Calculated properties

[HSE06] (0 1 0) Ni₃CuSn₃ surface (Cm), slab thickness = 6.1 Å: calculated Eg = 0.00 eV
[DD-RSH-CAM] Li4CaBi2 (C2/m): calculated Eg = 0.91 eV
[PBEsol] CaMgSn (Pnma), Mg-site Cd, 25% Cd-doped: D(E) averaged from about 0.4 eV below to about 0.4 eV above EF = 0.216 states/eV per atom
[r²SCAN] Sn₄GeSi₃ (R3m): D(E) averaged from about 0.4 eV below to about 0.4 eV above EF = 0.167 states/eV per atom
[r2SCAN+rVV10] Pd₄In₃Al (R3): D(E) averaged from about 0.4 eV below to about 0.4 eV above EF = 0.280 states/eV per atom
[r²SCAN] Rb₂FeI₄ (P2₁): maximum site-projected spin moment = 3.512 Bohr magnetons
[LDA] (1 0 0) Sr₂Au₂Al surface (Fdd2), slab thickness = 8.1 Å (remark: doubtful: it includes the strain energy of another functional's geometry): surface energy σ = 1.02 J m⁻²
[r²SCAN] (1 0 0) Rb₂RuCl₄Br₂ surface (I4/mmm), slab thickness = 10.7 Å: net spin moment = 0.22 Bohr magnetons per atom
[r²SCAN] Ti3Ga (Pm-3m), (111) surface, 11.5 Å film: D(E) averaged from about 0.2 eV below to about 0.2 eV above EF = 1.308 states/eV per atom
[PBEsol] (1 0 0) NaMg₂InSe₄ surface (I4̄2m), slab thickness = 15.6 Å: ionisation energy = 5.52 eV
[vdW-DF-C09] (101̄1) FeRh₄Si₂ surface (R3̄m), slab thickness = 10.4 Å: D(E) averaged from about 0.2 eV below to about 0.2 eV above EF = 0.634 states/eV per atom, spin polarization near the Fermi level = -15.17 %, maximum site-projected spin moment = 3.074 Bohr magnetons
[SCAN] SrPd₃Ga (P4/nmm) (remark: doubtful): extinction coefficient at 589 nm = 3.278
[r2SCAN+rVV10] InSiTe₃ (P3̄1m), Te-site Ga, substitution level 1/18 (remark: doubtful): substitutional energy = 1.82 eV
[mTASK] Ca3MoO6 (R-3): effective mass of electrons = 2.59 m0
[HSE03] (0 1 0) CsVCl₆ surface (C2/m), slab thickness = 13.8 Å: ionisation energy = 7.82 eV
[HSE06] (1 1 0) Ta₃Pt₄ surface (I4/mmm), slab thickness = 7.1 Å (remark: doubtful: it includes the strain energy of another functional's geometry): surface energy σ = 2.10 J m⁻²
[r²SCAN] alpha-quartz GeO2 (P3121), (10-11) surface, 10.3 Å film: ionisation energy = 7.82 eV
[PET-OMat-S (machine-learned potential)] Ti2IrRhNi2Al2 (P-4m2), Hf substituting for Ti, 1 in 8: substitutional energy = 0.02 eV
[r2SCAN+D3(BJ)] VSiC2 (P3m1): D(E) averaged from about 0.4 eV below to about 0.4 eV above EF = 0.354 states/eV per atom
[LDA] In₂SnBi₂ (C2/m), In-site Cd (2-fold site), substitution level 1/12: substitutional energy = 0.14 eV
[PBEsol] TaNb₃Al₁₂ (P2/m), Al-site Ge (site 1 of 6), substitution level 1/24: D(E) averaged from about 0.4 eV below to about 0.4 eV above EF = 0.219 states/eV per atom
[HSE06+D3(BJ)] TiSn₃S₈ (P3m1): calculated width of the largest electronic gap close to EF = 1.370 eV, calculated HOMO-LUMO gap = 1.370 eV
[LDA] Sc₂SbTe (P4/mmm), Te-site P, substitution level 1/8: D(E) averaged from about 0.4 eV below to about 0.4 eV above EF = 0.475 states/eV per atom
[LDA] Al₂BP₂As (P3m1), neutral missing As atom, 54-atom cell, chemical potentials of the pure elements (remark: doubtful: it includes the strain energy of another functional's geometry): formation enthalpy = 3.95 eV
[PBEsol] Zr₄NiGa (I422), neutral missing Ni atom, simulation box of 24 atoms: D(E) averaged from about 0.4 eV below to about 0.4 eV above EF = 1.097 states/eV per atom
[PBEsol] AgSi₂As₃ (Cc): mass density = 4.890 g/cm³, ⟨dNN⟩ = 2.374 Å, lattice parameter a = 6.832 Å, lattice parameter b = 11.98 Å, lattice constant c = 6.782 Å, conventional unit-cell parameter β = 107.9 deg
[LDA] CaNiSi₃ (I4mm), neutral missing Si atom (4-fold site), simulation box of 25 atoms: D(E) averaged from about 0.4 eV below to about 0.4 eV above EF = 0.334 states/eV per atom
[r²SCAN] Sc₄AgCu₂Al (R3̄m), neutral Cu on the Ag site, 32-atom cell, chemical potentials of the pure elements: formation enthalpy = -0.08 eV
[AM05] RuCoCu₂Al₆ (P3m1), neutral Al on the Ru site, simulation box of 40 atoms: D(E) averaged from about 0.4 eV below to about 0.4 eV above EF = 0.293 states/eV per atom
[MS1] (112̄0) NaAg₂TlSe₂ surface (P3̄m1), slab thickness = 6.7 Å: calculated lowest direct band-gap energy E_dir = 1.032 eV
[PET-OMat-S (machine-learned potential)] Y₄SiSeS₂ (P2/m): ΔEf = -1.71 eV per atom
[optPBE-vdW] MgCd3HgO5 (Cm): D(E) averaged from about 0.4 eV below to about 0.4 eV above EF = 0.149 states/eV per atom